DFT results

r²SCAN predicts that the (100) surface of SrMoO4 (Cmcm) (11.4 Å film) has an electron affinity of 3.4 eV. GGA-PBEsol predicts that the (110) surface of MgSc2Zn (Fm-3m) (4.8 Å film) has a density of states within about 0.2 eV of the Fermi level of 1.262 states/eV per atom.